{"formula": "Ru occupying Al sites at a symmetric tilt boundary in CsCl-type NiAl (Σ = 5, boundary plane (210), tilt axis [001])", "case": "1.36 solute atoms/nm²", "xc": "PBEsol", "remark": "not checked against measurements", "ΔE_seg, most stable site, referenced to the like site in bulk NiAl (negative for binding) [eV]": -1.08}